the reaction CCCHO* → CHCC* + O* on Ir(100)
functional: rev-vdW-DF2
remark: this method missed its lab check
activation energy (E_a) relative to the adsorbed reactant state: 0.88 eV

amorphous phase of In-Ga-Zn-O with 1:4:1 cation stoichiometry, Ga atom (neighbours O at 1.88, 1.91, 1.92, 1.92 and 1.98 Å; nearest metal Ga at 2.90 Å), defect-free, melt-quenched sample 4
functional: r2SCAN ΔSCF
remark: not checked against measurements; a learned potential made the glass
Ga 2p core-level binding energy shift relative to the Ga average in the defect-free film: 0.17 eV

adsorbate-free Cu(111), C atom (bonded to 2 H, C and S; one of 2 alike) of intact adsorbed Et2S, coverage = 1.14/nm2
functional: RPBE ΔSCF on r2SCAN+rVV10 geometries
remark: not checked against measurements
core-level C 1s binding-energy shift (relative to C bonded to 2 H, C and S in gaseous Et2S, after adding the adsorbate-free surface's work function): -1.00 eV

ordered Hf₀.₅Zr₀.₅O₂ (Pc), Sc atom occupying a Hf lattice site adjacent to the H interstitial, polar orthorhombic phase, Hf and Zr in alternate (001) planes, charge 0, atom: O with 2 Zr at 2.11 to 2.25 Å, 1 Sc at 2.12 Å and 1 Hf at 2.18 Å, 2.1 Å from the defect
functional: r2SCAN
ground-state Bader charge of O: -1.34 e
Bader charge difference Δq of O (defective minus pristine crystal): 0.00 e

CuAu-type In₀.₅Ga₀.₅As, C atom occupying an As lattice site adjacent to a C atom occupying an As lattice site, In and Ga in alternate (001) planes (the real alloy is mostly random), charge +2, C1 symmetry, local vibrational mode: the 4th highest of 4 found about its light atoms
functional: r2SCAN
remark: may lie within the host's longitudinal optical band
Δω_harm (¹²C→¹³C at both defect C atoms): -2.4 cm-1

aqueous HF + H₃O⁺ etch step on an oxidized W nitride surface (cluster WO₂(OH)-NHWO₂OH, W-N bond broken), 3 more waters included explicitly, 1 mol dm⁻³ etchant with its components already associated, metal first takes up the new ligand
functional: ωB97M-V/SMD//B3LYP-D4
remark: this method missed its lab check; the metal has fewer neighbors than in many solids, so may react far more easily than its film; the metal may hold too few waters; ωB97M-V's barriers on metals are below measured ones; forms with a further bridge, which can be much lower, were left out
Gibbs free energy barrier at 25 °C (largest rise from the reactants or any preceding minimum): 30.9 kJ/mol
per-bond log10 TST rate (rate in s⁻¹) for 1 M preassociated etchant at T = 25 °C: 7.4

Ge substituting for Al at the Σ3 (111)[1-10] symmetric tilt grain boundary in CsCl-type NiAl, most stable site, one solute atom per 0.57 nm²
functional: r2SCAN
r_min(Ge–Ni) measured from the solute: 2.37 angstrom
r_min(Ge–Al) measured from the solute: 2.93 angstrom
Bader charge of solute Ge: -0.06 e
V_Voronoi of the Ge solute: 12.6 Å³

O_i in a-In-Ga-Zn-O (In:Ga:Zn = 4:2:3), averaged over sites
functional: HISS
remark: a learned potential made the glass; not checked against measurements; it may sooner change its charge at most sites; a lower hop is often missed
lowest single-hop barrier (charge 0, the O-O bond passes to another pair of O): 1.70 eV

RuSi (Pm3̄m), Ca atom occupying a Si lattice site
functional: r2SCAN
remark: not checked against measurements; may not be converged with the cell's size
heat of solution of calcium (references: bulk Ca and bulk Si): 1.18 eV

the aqueous cleavage of the Ge-H bond of GeH2(SiH3)-H (a cluster model of SiGe) by NH2O⁻, 3 further explicit waters, etchant at 1 mol/L, associative path
functional: ωB97M-V/C-PCM//B3LYP-D4
remark: this method missed its lab check
G(reactant complex) − G(separated reactants) at 25 °C: 37.8 kJ/mol
ΔG(INT) vs. separated reactants (adduct, 25 °C): 78.4 kJ/mol
Gibbs free energy ΔG at 25 °C of the second transition state, in which the Ge–H bond breaks and hydrogen is transferred, referenced to infinitely separated reactants: 118.2 kJ/mol
Gibbs energy ΔG of the post-reactive complex relative to the reactants at infinite separation (25 °C): 19.3 kJ/mol

Sn-doped m-Hf₀.₅Zr₀.₅O₂ (P21/c), 6.25 cat% Sn, on a (111) polar-phase template at -2% epitaxial strain, in its own energetically favored orientation, one Hf₁₅Zr₁₅Sn₂O₆₄ quasirandom configuration
functional: r2SCAN+rVV10
remark: the monoclinic phase is strongly distorted
Sn effective coordination number: 5.8
average bond length of Sn: 2.063 angstrom
Hf effective coordination number: 6.4
average bond length of Hf: 2.110 angstrom
Zr effective coordination number: 6.3
average bond length of Zr: 2.120 angstrom

CaF₂ (Fm3̄m), Au interstitial, at the chemical-potential limit giving the lowest formation energy, Δμ(Au) = 0 eV (elemental reference)
functional: r2SCAN with HSE06 band edges
remark: a lower state may be missing; the guest may have taken a host atom's site; an unsure finite-size correction; not checked against measurements
formation energy at the VBM for charge state +3: -3.41 eV

(100) surface of LiF, ligand transfer F* + Hhfac → hfac* + HF, which hands hfac to a top Li atom (originally bonded to 5 F), lateral cell area of 1.18 nm²
functional: rev-vdW-DF2//r2SCAN+rVV10
remark: r2SCAN+rVV10 missed its lab check on barriers; a lower path may exist; no saddle was found; the barrier may be largely the molecule's release from another site; the product has a lower form
barrier height measured from the adsorbed state: 1.69 eV

amorphous ternary oxide containing indium and zinc in a mole ratio of 1 to 1, O atom (bonded to 2 In and 2 Zn; 3.09 Å from the defect) at an O vacancy (charge +2; the missing O was bonded to 2 In and 2 Zn; nearest metals Zn at 2.4 Å, In at 2.5 Å, Zn at 2.7 Å, In at 2.8 Å and Zn at 2.9 Å)
functional: r2SCAN
remark: such values missed their lab check; a learned potential made the glass
C_Q(¹⁷O): 5.18 MHz
asymmetry parameter η of the electric field gradient tensor: 0.31

V_O near the interface of orthorhombic Hf₀.₅Zr₀.₅O₂ with its (100) face on amorphous SiO₂, 5.7 Å from interface 1 on the amorphous SiO₂ side
functional: r2SCAN
remark: one site in one model; includes a wider rearrangement of the stack; the same calculation in HSE06 missed its lab check
trap energy above the o-Hf₀.₅Zr₀.₅O₂ valence band maximum, +2/0 transition: 2.46 eV

B1 MgO, N atom occupying an O lattice site adjacent to a Na atom occupying a Mg lattice site, charge 0, spin 1, about C2v symmetry, nucleus: Mg with 5 O at 2.02 to 2.12 Å and 1 N at 2.22 Å, 2.22 Å from the atom with the most spin, mean of 4 alike
functional: DD-PBE0 on HSE06 geometries
²⁵Mg NQCC: 2.38 MHz
net unpaired spin inside the atomic Voronoi polyhedron: 0.007 electrons